Computed values

Ta5GaGe2 (space group #140) by r²SCAN -> occupation n_5d per Ta atom 4.1, centre of gravity of the occupied Ta 5d states with respect to the Fermi energy -2.51 eV, occupation n_4s per Ga atom 1.1, centre of gravity of the occupied Ga 4s states with respect to the Fermi energy -7.58 eV, occupation n_4p per Ga atom 2.5, centre of gravity of the occupied Ga 4p states with respect to the Fermi energy -3.20 eV
CaMg2(SO4)3 (space group #176) by r²SCAN shifted to the HSE06 gap -> ordinary refractive index at 589 nm 1.58, n (E ∥ c, λ = 589 nm) 1.60
InNbTe2 (space group #187) by r²SCAN+rVV10 -> N(E_F) including spin-orbit coupling 0.50 per eV per atom
Ca3PuTe4 (space group #123) by r²SCAN+rVV10 -> mean Bader charge on calcium atoms 1.47 e, mean Bader charge on plutonium atoms 1.37 e, mean Bader charge on tellurium atoms -1.44 e
Nd2Ru2O7 (space group Fd-3m) by r²SCAN -> average spin moment m_s per Ru site including the moments it induces 1.85 μB
AlV4Se8 (space group #216) by r²SCAN -> Al–Se nearest-neighbor distance 2.40 Å, V–Se nearest-neighbor distance 2.42 Å
Mg3Rh2 (space group #127) by r²SCAN -> V/N 16.7 Å^3/atom
Ni3VSeS3 (space group R3m) by r²SCAN -> occupation n_3p per S atom 4.6, centre of gravity of the occupied S 3p states with respect to the Fermi energy -4.46 eV